Relaxed structures from a DFT study of a Si vacancy near the interface of Si3N4 on Si(111)

They can include metastable forms and reference structures, such as a clean host or a free molecule. Learned potentials proposed many of the starting structures, and made any amorphous part.

A periodic cell (H25N83Si171, charge -2), relaxed in HSE06:
279
Lattice="11.5491 0 0 0 13.3358 0 -0.9832 0.6514 26.3475" pbc="T T T"
Si 1.606 3.381 0.501
Si 7.424 6.489 0.467
Si 11.132 6.67 0.487
Si 3.602 6.913 0.572
Si 11.229 0.31 0.73
Si 5.271 3.588 0.702
Si 1.776 10.172 0.666
Si 5.688 10.203 0.713
Si 3.491 0.184 0.763
Si 9.315 10.225 0.939
Si 9.341 3.375 1.01
Si 7.485 0.183 1.149
Si 1.633 5.673 1.214
Si 11.309 8.985 1.29
Si 7.466 8.841 1.404
Si 5.429 5.745 1.544
Si 3.681 9.094 1.466
Si 1.576 12.393 1.504
Si 3.478 2.376 1.585
Si 7.252 2.473 1.631
Si 9.312 5.645 1.63
Si 5.462 12.401 1.563
Si 11.323 2.403 1.738
Si 9.429 12.418 1.804
Si 1.656 5.67 3.709
Si 11.311 9.001 3.741
Si 7.43 8.971 3.811
Si 3.623 9.059 3.838
Si 3.541 2.379 3.94
Si 5.486 5.729 3.921
Si 1.624 12.399 3.888
Si 5.466 12.412 3.914
Si 7.357 2.41 3.979
Si 9.325 5.68 3.997
Si 11.299 2.371 4.057
Si 9.412 12.387 4.088
Si 1.683 7.891 4.554
Si 9.379 7.934 4.641
Si 7.405 11.244 4.618
Si 3.547 4.597 4.7
Si 11.312 4.608 4.73
Si 5.503 7.943 4.699
Si 11.319 11.206 4.7
Si 3.558 11.279 4.666
Si 1.662 1.254 4.806
Si 5.457 1.284 4.775
Si 9.312 1.3 4.774
Si 7.365 4.6 4.806
Si 1.682 7.891 6.945
Si 9.356 7.924 7.004
Si -0.249 11.266 7.04
Si 3.572 11.32 7.026
Si 7.39 11.278 6.996
Si 5.455 1.282 7.143
Si 9.313 1.274 7.124
Si -0.239 4.568 7.119
Si 3.561 4.563 7.11
Si 5.49 7.947 7.054
Si 1.687 1.271 7.167
Si 7.343 4.564 7.181
Si 1.678 10.126 7.714
Si 9.331 10.168 7.724
Si -0.254 6.815 7.777
Si 3.585 6.791 7.839
Si 7.409 6.824 7.817
Si 5.473 10.181 7.819
Si 9.323 3.491 7.899
Si -0.278 13.513 7.866
Si 7.374 13.491 7.904
Si 1.676 3.474 8.045
Si 3.585 13.492 8
Si 5.417 3.448 8.108
Si 1.671 10.159 10.027
Si 9.327 10.201 10.048
Si -0.26 6.834 10.12
Si 3.607 6.773 10.21
Si 7.4 6.835 10.159
Si 5.476 10.209 10.179
Si -0.255 13.555 10.235
Si 9.298 3.467 10.262
Si 7.355 13.489 10.3
Si 3.584 0.374 10.371
Si 1.747 3.477 10.486
Si 5.36 3.422 10.617
Si -0.281 9.088 10.709
Si 3.546 9.022 10.834
Si 7.425 9.074 10.838
Si 1.722 12.374 10.803
Si 9.339 5.734 10.873
Si 9.351 12.393 10.887
Si 1.633 5.773 11.032
Si -0.309 2.471 11.115
Si 5.549 5.729 11.14
Si 5.398 12.381 11.116
Si 7.409 2.357 11.217
Si 3.456 2.599 12.117
Si -0.278 9.102 12.997
Si 3.478 9.07 13.15
Si 1.671 12.438 13.117
Si 9.364 5.803 13.193
Si 7.408 9.089 13.154
Si 9.38 12.365 13.21
Si 1.796 5.842 13.404
Si -0.251 2.572 13.523
Si 5.429 12.356 13.54
Si 1.817 1.432 13.63
Si 5.595 5.76 13.553
Si 7.511 2.287 13.655
Si 3.66 4.411 13.869
Si 9.373 8.046 13.864
Si -0.197 11.277 13.867
Si 5.439 8.108 13.998
Si 7.451 11.253 14.014
Si 1.528 8.084 14.066
Si 3.406 11.162 14.145
Si 5.306 1.289 14.197
Si -0.229 5.043 14.185
Si 9.592 1.087 14.297
Si 7.633 4.649 14.317
N 2.165 1.382 15.359
N 3.571 3.819 15.51
H 7.651 11.042 15.483
N 9.68 8.226 15.59
N 5.401 8.758 15.609
N 0.145 11.225 15.606
H 2.008 0.459 15.747
H 7.145 2.113 15.779
N -0.54 5.883 15.813
N 1.04 8.45 15.796
N 3.004 10.492 15.806
H 9.396 9.136 15.939
N 9.89 13.596 15.865
N 4.857 1.195 16.015
N 8.086 4.82 16.021
Si 3.436 2.196 16.135
H 6.179 8.457 16.188
Si -0.417 7.624 16.294
Si 1.331 10.129 16.299
H -0.318 3.189 16.629
Si 9.709 5.026 16.612
Si 4.31 9.615 16.608
Si -0.539 12.422 16.645
N 7.212 2.233 16.79
N 10.267 3.407 16.837
Si 4.009 4.35 17.132
Si 7.103 3.929 17.221
Si 8.805 13.367 17.193
Si 5.983 1.139 17.322
N 7.088 13.005 17.273
N 5.606 4.562 17.434
H 3.24 7.665 17.468
H 8.186 7.902 17.533
H 1.994 5.469 17.579
H 3.556 12.434 17.604
N 3.254 2.822 17.749
N 5.243 10.579 17.688
N 9.727 11.928 17.681
N 0.75 13.041 17.658
N 3.672 8.533 17.767
H 0.733 0.695 17.856
N 2.936 5.486 17.951
N 10.851 8.165 18.041
N 0.993 10.42 18.012
Si 6.641 11.513 18.036
N 9.569 5.824 18.14
Si 9.63 2.729 18.261
N 9.39 1.057 18.434
Si 9.285 7.45 18.377
N 7.881 10.372 18.53
N 3.253 12.159 18.531
N 8.161 3.627 18.625
Si 1.583 11.941 18.69
H 10.108 5.397 18.883
N 5.139 1.429 18.971
Si 0.098 9.349 19.025
H 0.144 3.534 19.128
Si 9.273 11.23 19.136
Si 4.485 11.159 19.187
Si 3.761 2.55 19.337
Si 4.448 8.388 19.27
N -0.615 2.93 19.407
N 6.14 8.124 19.363
H 7.331 1.078 19.538
N 5.92 12.069 19.491
Si 3.083 5.565 19.663
Si 7.365 9.258 19.666
Si 8.697 0.677 19.933
H 1.661 1.655 19.903
N 8.483 7.781 19.984
N 10.36 10.158 20.009
N 3.703 7.116 20.087
Si 5.591 13.598 20.145
N 4.064 4.154 20.198
Si 7.785 4.188 20.156
N 6.597 5.423 20.268
N 1.196 8.997 20.341
N 4.141 9.807 20.259
N 8.614 12.338 20.317
N 2.453 1.993 20.442
N 1.518 11.96 20.432
N 1.534 6.096 20.502
Si 6.837 7.02 20.458
Si 2.215 7.675 20.801
H 9.089 7.882 20.803
N 9.27 4.532 20.937
Si 10.367 3.174 20.975
N 9.171 1.832 21.146
N 6.768 3.25 21.216
Si 5.49 4.412 21.183
N 7.217 9.932 21.207
N 4.381 12.95 21.244
Si 1.367 10.482 21.357
N 6.566 0.673 21.556
Si 2.779 12.504 21.598
Si 7.752 11.547 21.698
N 0.317 3.916 21.772
Si 10.222 10.096 21.78
Si 0.664 5.573 21.875
Si 7.609 1.976 21.96
Si 3.774 9.641 22.017
N 6.539 7.354 22.136
Si 2.091 1.97 22.168
N 2.748 10.929 22.325
N 2.742 8.242 22.355
Si 9.431 5.035 22.527
N -0.835 6.204 22.524
Si 6.61 8.978 22.534
N 0.16 10.427 22.515
Si 5.495 13.143 22.55
N 9.129 11.162 22.594
N 2.433 13.686 22.735
N 5.183 4.986 22.844
N 9.617 8.693 22.757
N 6.539 11.896 22.988
H 2.613 5.49 23.059
N 5.086 9.555 23.051
N 0.625 1.938 23.179
N 3.342 2.698 23.223
N 8.06 5.508 23.327
N 1.692 5.879 23.252
N 9.955 3.625 23.418
Si 6.46 6.106 23.378
Si 0.103 3.533 23.481
N 7.815 1.911 23.661
Si 10.485 7.47 23.657
Si 1.978 7.535 23.758
Si 8.909 9.92 23.782
Si 3.299 1.083 24.004
Si 4.397 3.855 23.986
N 4.964 13.909 23.993
N 0.432 8.199 24.124
N 7.29 9.539 24.067
Si 5.95 10.661 24.056
Si 0.191 9.935 24.174
Si 6.358 1.529 24.548
Si 9.128 2.675 24.591
Si 0.601 1.724 24.889
N 5.601 2.985 24.861
N 10.171 10.148 24.902
Si 8.351 5.698 25.011
H 3.9 7.934 24.974
H 2.02 11.175 24.982
N 9.683 6.867 25.142
N 0.637 3.497 25.16
H 6.276 3.655 25.222
N 6.729 6.445 25.154
N 2.951 7.637 25.17
H 4.955 12.252 25.218
H 3.353 5.545 25.32
N 1.122 10.818 25.276
H 10.133 11.056 25.344
N 2.172 0.998 25.369
N 10.362 1.477 25.35
N 3.878 4.682 25.384
N 5.072 11.251 25.375
N 8.534 4.032 25.607
H 7.665 13.337 25.609
H 8.147 11.253 25.845
N 7.059 0.77 25.86

A periodic cell (H25N83Si171, charge -2), relaxed in HSE06:
279
Lattice="11.5491 0 0 0 13.3358 0 -0.9832 0.6514 26.3475" pbc="T T T"
Si 1.605 3.385 0.495
Si 7.423 6.496 0.453
Si 11.131 6.678 0.475
Si 3.602 6.913 0.566
Si 11.227 0.313 0.724
Si 5.272 3.592 0.699
Si 1.775 10.175 0.658
Si 5.682 10.202 0.714
Si 3.488 0.186 0.768
Si 9.31 10.228 0.931
Si 9.335 3.384 1.006
Si 7.487 0.187 1.148
Si 1.63 5.679 1.196
Si 11.304 8.991 1.269
Si 7.462 8.843 1.398
Si 5.432 5.751 1.531
Si 3.676 9.092 1.458
Si 1.569 12.392 1.491
Si 5.462 12.403 1.55
Si 3.476 2.381 1.576
Si 7.249 2.477 1.618
Si 9.307 5.659 1.609
Si 11.315 2.407 1.723
Si 9.428 12.418 1.8
Si 1.643 5.676 3.678
Si 11.298 9.004 3.723
Si 3.614 9.049 3.82
Si 7.423 8.977 3.802
Si 3.533 2.384 3.922
Si 5.485 5.738 3.9
Si 1.609 12.392 3.865
Si 5.462 12.411 3.894
Si 7.356 2.417 3.959
Si 11.278 2.377 4.034
Si 9.306 5.702 3.956
Si 9.403 12.388 4.082
Si 1.667 7.891 4.534
Si 9.368 7.942 4.636
Si 7.396 11.246 4.61
Si 3.548 11.269 4.624
Si 5.456 1.286 4.735
Si 3.54 4.611 4.655
Si 11.277 4.625 4.667
Si 5.498 7.946 4.689
Si 11.308 11.202 4.689
Si 1.644 1.252 4.755
Si 9.301 1.301 4.763
Si 7.368 4.609 4.773
Si 1.66 7.884 6.921
Si 3.55 4.582 7.046
Si 11.235 4.6 7.033
Si 5.48 7.944 7.043
Si 9.336 7.93 7
Si 3.558 11.281 6.971
Si 7.376 11.277 6.987
Si 11.284 11.26 7.027
Si 1.645 1.268 7.098
Si 5.466 1.29 7.089
Si 9.298 1.276 7.113
Si 7.351 4.58 7.137
Si 1.659 10.115 7.692
Si 9.315 10.17 7.72
Si -0.276 6.82 7.769
Si 3.567 6.795 7.815
Si 7.394 6.825 7.821
Si 5.461 10.178 7.81
Si 3.571 13.476 7.839
Si 11.253 13.505 7.85
Si 1.602 3.51 7.853
Si 9.302 3.487 7.905
Si 7.362 13.487 7.891
Si 5.427 3.47 8.009
Si 1.651 10.123 10.002
Si 9.307 10.185 10.044
Si -0.28 6.813 10.117
Si 1.549 3.547 10.215
Si 3.587 6.76 10.184
Si 7.358 6.809 10.169
Si 5.448 10.191 10.174
Si -0.276 13.544 10.219
Si 3.545 13.538 10.174
Si 9.254 3.458 10.287
Si 7.349 13.491 10.288
Si 5.356 3.433 10.468
Si -0.301 9.07 10.709
Si 3.522 9 10.836
Si 7.403 9.06 10.844
Si 1.663 12.316 10.814
Si 9.313 5.729 10.889
Si 9.337 12.38 10.887
Si 1.629 5.766 11.033
Si -0.334 2.448 11.13
Si 5.398 12.377 11.1
Si 7.35 2.345 11.229
Si 3.3 2.361 11.194
Si 5.492 5.706 11.166
Si -0.272 9.135 12.996
Si 1.728 12.477 13.132
Si 2.229 1.522 13.208
Si 9.369 5.794 13.209
Si 3.465 9.006 13.151
Si 7.406 9.092 13.161
Si 9.401 12.392 13.21
Si 1.829 5.823 13.412
Si 5.384 12.242 13.527
Si -0.018 2.567 13.554
Si 5.538 5.737 13.601
Si 7.425 2.297 13.681
Si 3.632 4.344 13.941
Si 9.384 8.056 13.867
Si -0.166 11.317 13.861
Si 5.443 8.091 14.006
Si 7.477 11.268 13.999
Si 1.5 8.066 14.062
Si 3.376 11.083 14.133
Si -0.196 5.055 14.19
Si 9.653 1.106 14.302
N 3.522 1.602 14.302
Si 7.605 4.664 14.325
Si 5.098 1 14.523
H 7.628 11.081 15.475
N 3.514 3.858 15.611
N 9.682 8.232 15.592
N 5.406 8.754 15.612
N 0.155 11.224 15.595
H 6.965 2.149 15.813
N -0.541 5.887 15.809
N 1.035 8.448 15.792
N 3.009 10.469 15.807
H 9.401 9.14 15.945
N 9.911 13.592 15.864
N 8.077 4.823 16.021
Si 3.334 2.148 16.099
H 1.952 1.569 16.162
H 6.169 8.424 16.196
N 4.787 1.042 16.258
Si -0.417 7.623 16.301
Si 1.333 10.125 16.303
Si 9.702 5.027 16.6
Si 4.321 9.609 16.62
H -0.311 3.213 16.65
Si -0.498 12.431 16.652
N 7.126 2.266 16.813
N 10.259 3.405 16.812
Si 7.076 3.962 17.241
Si 4.008 4.344 17.196
Si 8.836 13.357 17.206
N 7.122 13.014 17.326
H 1.172 0.612 17.469
Si 5.986 1.14 17.463
N 5.609 4.65 17.46
H 3.261 7.652 17.487
H 8.191 7.904 17.539
H 1.991 5.44 17.639
H 3.585 12.512 17.643
N 5.258 10.582 17.696
N 9.77 11.929 17.692
N 0.77 13.042 17.674
N 3.32 2.84 17.811
N 3.686 8.528 17.781
N 2.933 5.503 18.001
N 10.855 8.165 18.047
N 0.997 10.417 18.02
N 9.575 5.824 18.131
Si 6.655 11.518 18.062
Si 9.634 2.743 18.252
N 9.39 1.073 18.429
Si 9.289 7.448 18.381
N 7.898 10.377 18.541
N 3.267 12.168 18.545
N 8.163 3.634 18.627
Si 1.598 11.944 18.695
H 10.137 5.398 18.858
Si 0.107 9.345 19.034
N 5.171 1.444 19.081
H 0.192 3.489 19.101
Si 9.293 11.235 19.143
Si 4.49 11.157 19.19
Si 4.457 8.386 19.286
Si 3.775 2.563 19.385
N -0.617 2.964 19.392
N 6.152 8.131 19.374
N 5.923 12.065 19.515
H 7.352 1.094 19.582
Si 3.093 5.567 19.698
Si 7.379 9.262 19.677
Si 8.722 0.687 19.937
H 1.688 1.626 19.92
N 8.493 7.78 19.991
N 10.37 10.157 20.018
N 3.719 7.122 20.119
Si 7.79 4.183 20.162
Si 5.599 13.581 20.205
N 4.066 4.162 20.256
N 6.608 5.421 20.291
N 4.146 9.809 20.27
N 8.635 12.345 20.322
N 1.203 8.997 20.351
N 1.538 11.952 20.443
N 2.462 1.981 20.475
N 1.541 6.107 20.524
Si 6.845 7.019 20.463
Si 2.224 7.68 20.815
H 9.102 7.875 20.806
N 9.272 4.535 20.943
Si 10.382 3.19 20.961
N 9.196 1.839 21.154
N 6.778 3.241 21.23
Si 5.502 4.411 21.205
N 7.229 9.942 21.217
N 4.4 12.94 21.3
Si 1.377 10.479 21.365
N 6.604 0.643 21.598
Si 2.789 12.496 21.621
Si 7.761 11.563 21.708
N 0.315 3.925 21.776
Si 10.227 10.104 21.785
Si 0.664 5.581 21.883
Si 7.631 1.973 21.967
Si 3.781 9.639 22.028
N 6.548 7.358 22.14
Si 2.102 1.956 22.185
N 2.752 10.921 22.346
N 2.744 8.244 22.371
Si 9.437 5.039 22.529
N -0.836 6.214 22.522
Si 6.622 8.981 22.537
N 0.164 10.431 22.52
N 9.137 11.171 22.604
Si 5.516 13.133 22.596
N 9.622 8.702 22.762
N 2.438 13.675 22.764
N 5.196 4.988 22.863
N 6.555 11.885 23.024
H 2.603 5.483 23.082
N 5.095 9.548 23.059
N 0.631 1.942 23.185
N 3.354 2.691 23.242
N 8.064 5.513 23.328
N 1.683 5.877 23.272
N 9.965 3.644 23.439
Si 6.467 6.113 23.378
Si 0.109 3.538 23.481
N 7.829 1.922 23.671
Si 10.486 7.477 23.654
Si 1.976 7.535 23.764
Si 8.914 9.926 23.787
Si 3.31 1.081 24.022
Si 4.408 3.855 23.994
N 4.978 13.912 24.028
N 0.431 8.203 24.134
N 7.3 9.528 24.08
Si 5.957 10.646 24.072
Si 0.195 9.938 24.174
Si 6.373 1.541 24.56
Si 9.136 2.686 24.596
Si 0.607 1.728 24.891
N 5.615 2.996 24.878
N 10.177 10.16 24.91
Si 8.354 5.705 25.007
H 3.9 7.942 24.971
H 2.026 11.18 24.976
N 9.683 6.875 25.138
N 0.645 3.498 25.162
H 6.298 3.671 25.216
N 6.732 6.452 25.152
N 2.954 7.637 25.172
H 4.956 12.243 25.218
H 3.354 5.548 25.318
N 1.129 10.821 25.274
H 10.142 11.083 25.323
N 2.173 0.999 25.379
N 10.367 1.483 25.352
N 3.877 4.684 25.387
N 5.066 11.241 25.38
N 8.532 4.043 25.609
H 7.676 13.339 25.611
H 8.137 11.261 25.84
N 7.082 0.781 25.868

A periodic cell (H25N83Si172), relaxed in r2SCAN:
280
Lattice="11.5491 0 0 0 13.3358 0 -0.9832 0.6514 26.3475" pbc="T T T"
Si 1.612 3.397 0.495
Si 7.428 6.518 0.461
Si 11.142 6.692 0.476
Si 3.618 6.933 0.578
Si 11.223 0.319 0.731
Si 5.276 3.608 0.705
Si 1.794 10.191 0.67
Si 5.691 10.221 0.72
Si 3.491 0.196 0.771
Si 9.324 10.246 0.932
Si 9.345 3.394 1.003
Si 7.492 0.193 1.145
Si 1.644 5.696 1.186
Si 11.321 9.009 1.268
Si 7.476 8.865 1.394
Si 5.444 5.768 1.536
Si 3.691 9.108 1.466
Si 1.574 12.406 1.497
Si 3.486 2.392 1.575
Si 7.26 2.485 1.609
Si 9.322 5.674 1.6
Si 5.466 12.418 1.552
Si 11.325 2.419 1.721
Si 9.433 12.429 1.806
Si 1.674 5.697 3.673
Si 11.328 9.022 3.724
Si 7.452 8.991 3.798
Si 3.641 9.06 3.825
Si 3.56 2.396 3.92
Si 7.388 2.426 3.947
Si 9.355 5.72 3.937
Si 5.516 5.754 3.897
Si 1.633 12.404 3.87
Si 5.487 12.419 3.894
Si 11.307 2.388 4.03
Si 9.428 12.399 4.087
Si 1.695 7.912 4.542
Si 3.569 4.626 4.642
Si 9.401 7.957 4.627
Si 3.574 11.279 4.619
Si 7.423 11.257 4.61
Si 5.487 1.295 4.718
Si 7.421 4.631 4.721
Si 11.32 4.635 4.659
Si 5.528 7.961 4.685
Si 11.334 11.217 4.692
Si 1.672 1.264 4.753
Si 9.332 1.312 4.757
Si 1.697 7.913 6.937
Si -0.253 4.611 7.026
Si 3.595 4.604 7.03
Si 9.382 7.945 6.99
Si 5.52 7.959 7.038
Si -0.23 11.273 7.031
Si 3.595 11.279 6.963
Si 7.415 11.284 6.986
Si 1.682 1.274 7.098
Si 5.517 1.293 7.068
Si 9.34 1.287 7.106
Si 7.448 4.62 7.064
Si 1.694 10.147 7.726
Si 9.355 10.178 7.721
Si -0.233 6.828 7.764
Si 3.606 6.813 7.809
Si 7.441 6.845 7.801
Si 5.501 10.189 7.81
Si 3.614 13.473 7.809
Si 1.659 3.514 7.856
Si 5.538 3.514 7.875
Si 9.361 3.501 7.879
Si -0.261 13.515 7.85
Si 7.408 13.494 7.883
Si 1.694 10.177 10.05
Si 9.355 10.177 10.043
Si -0.23 6.813 10.111
Si 7.423 6.829 10.149
Si 3.639 13.461 10.143
Si 1.655 3.518 10.231
Si 3.63 6.785 10.177
Si 5.501 10.189 10.174
Si -0.252 13.545 10.222
Si 5.59 3.503 10.264
Si 9.34 3.473 10.258
Si 7.403 13.496 10.28
Si -0.248 9.071 10.719
Si 3.623 2.359 10.834
Si 3.563 9.023 10.848
Si 7.449 9.064 10.849
Si 9.359 5.735 10.884
Si 1.699 12.393 10.887
Si 9.371 12.365 10.892
Si 1.685 5.753 11.016
Si -0.274 2.441 11.113
Si 5.553 5.722 11.109
Si 5.48 12.361 11.129
Si 7.456 2.346 11.229
Si -0.274 9.066 13.005
Si 3.627 2.35 13.128
Si 9.346 5.799 13.205
Si 3.479 9.044 13.161
Si 7.402 9.078 13.168
Si 9.378 12.33 13.213
Si 1.669 12.435 13.225
Si 1.772 5.804 13.405
Si -0.296 2.564 13.544
Si 5.593 5.739 13.549
Si 5.399 12.324 13.571
Si 7.451 2.301 13.755
Si 9.368 8.042 13.889
Si -0.205 11.232 13.891
Si 1.677 1.362 13.994
Si 5.436 8.091 14.011
Si 7.446 11.242 14.036
Si 3.644 4.485 14.083
Si 1.533 8.057 14.088
Si -0.256 5.037 14.214
Si 3.391 11.119 14.188
Si 9.547 1.046 14.305
Si 5.327 1.222 14.36
Si 7.619 4.66 14.357
H 7.642 11.033 15.505
N 9.688 8.224 15.607
N 5.391 8.694 15.636
N 0.143 11.185 15.621
N 1.897 1.511 15.745
N 3.538 3.905 15.695
N -0.549 5.869 15.836
N 1.049 8.418 15.815
N 3.006 10.455 15.831
N 9.899 13.57 15.866
H 9.379 9.12 15.977
N 4.699 1.196 16.07
N 8.056 4.871 16.057
H 1.076 1.93 16.165
H 6.143 8.345 16.228
Si 3.331 2.268 16.315
Si -0.417 7.616 16.33
Si 1.334 10.099 16.338
H 7.915 2.062 16.422
Si 9.685 5.04 16.646
Si 4.317 9.582 16.64
N 6.982 2.359 16.678
H -0.35 3.242 16.663
Si -0.495 12.407 16.666
N 10.213 3.395 16.823
N 7.088 13.04 17.236
Si 8.838 13.301 17.211
H 1.371 13.699 17.238
Si 5.93 1.168 17.328
Si 7.049 4.003 17.261
Si 3.99 4.43 17.286
H 3.226 7.653 17.526
N 5.586 4.667 17.557
H 8.196 7.867 17.551
H 3.537 12.412 17.581
H 1.949 5.459 17.697
N 5.247 10.585 17.677
N 9.773 11.91 17.71
N 0.753 13.033 17.694
N 3.671 8.523 17.809
N 3.219 2.899 17.889
N 2.896 5.556 18.047
N 1 10.382 18.046
Si 6.636 11.531 18.023
N 10.851 8.152 18.065
N 9.581 5.814 18.179
Si 9.639 2.743 18.295
N 9.332 1.079 18.403
Si 9.284 7.44 18.42
N 7.881 10.388 18.532
N 3.247 12.16 18.521
N 8.148 3.628 18.623
Si 1.582 11.922 18.714
H 10.14 5.391 18.912
N 5.115 1.448 18.994
H 0.216 3.437 19.145
Si 0.101 9.327 19.063
Si 4.486 11.169 19.188
Si 9.281 11.221 19.164
Si 4.449 8.387 19.315
Si 3.743 2.564 19.447
N -0.62 2.946 19.425
N 6.144 8.136 19.372
H 7.311 1.06 19.542
N 5.915 12.097 19.467
Si 7.36 9.278 19.679
Si 3.067 5.587 19.757
Si 8.683 0.685 19.932
H 1.712 1.512 19.935
N 8.487 7.793 20.009
N 10.359 10.149 20.032
Si 7.778 4.196 20.164
N 3.721 7.127 20.16
Si 5.589 13.61 20.156
N 4.044 4.164 20.278
N 6.595 5.435 20.288
N 4.152 9.827 20.277
N 8.621 12.348 20.321
N 1.195 8.998 20.382
N 1.522 11.956 20.449
N 2.432 1.98 20.485
N 1.525 6.12 20.55
Si 6.835 7.032 20.476
H 9.091 7.895 20.831
N 9.267 4.542 20.938
Si 2.218 7.691 20.852
Si 10.371 3.186 21
N 9.159 1.842 21.137
N 6.762 3.256 21.226
Si 5.494 4.428 21.22
N 7.217 9.956 21.22
N 4.382 12.947 21.253
Si 1.375 10.49 21.39
N 6.561 0.678 21.566
Si 2.78 12.508 21.622
Si 7.762 11.567 21.723
N 0.332 3.927 21.788
Si 10.227 10.109 21.805
Si 0.662 5.586 21.916
Si 7.603 1.982 21.966
Si 3.786 9.657 22.048
N 6.536 7.374 22.149
Si 2.068 1.964 22.2
N 2.753 8.261 22.395
N 2.755 10.939 22.357
Si 9.419 5.054 22.527
N 10.706 6.219 22.532
N 0.163 10.446 22.537
Si 6.619 8.995 22.555
N 9.138 11.184 22.614
Si 5.493 13.146 22.564
N 9.617 8.711 22.777
N 2.426 13.681 22.76
N 5.178 5.006 22.868
N 6.549 11.914 23.013
H 2.605 5.491 23.113
N 5.097 9.57 23.077
N 0.595 1.925 23.188
N 3.327 2.705 23.24
N 8.048 5.52 23.328
N 1.686 5.894 23.297
N 9.947 3.628 23.406
Si 6.451 6.129 23.392
Si 0.096 3.53 23.49
N 7.811 1.918 23.663
Si 10.489 7.486 23.665
Si 1.985 7.553 23.789
Si 8.92 9.942 23.809
Si 3.297 1.084 24.022
Si 4.385 3.865 23.997
N 4.961 13.917 24.005
N 0.434 8.217 24.148
N 7.302 9.553 24.094
Si 5.96 10.677 24.08
Si 0.211 9.957 24.194
Si 6.354 1.538 24.554
Si 9.119 2.681 24.586
Si 0.585 1.713 24.896
N 5.6 2.998 24.864
N 10.191 10.189 24.921
Si 8.349 5.714 25.01
H 3.92 7.977 24.981
H 2.06 11.187 24.988
N 9.681 6.884 25.139
N 0.633 3.493 25.164
H 6.283 3.673 25.206
N 6.725 6.465 25.159
N 2.974 7.667 25.185
H 4.947 12.274 25.225
H 3.341 5.561 25.325
N 1.155 10.84 25.282
H 10.155 11.121 25.317
N 2.163 0.999 25.38
N 10.347 1.475 25.35
N 3.864 4.696 25.393
N 5.067 11.272 25.384
N 8.536 4.046 25.6
H 7.668 13.337 25.596
H 8.148 11.29 25.844
N 7.068 0.774 25.857
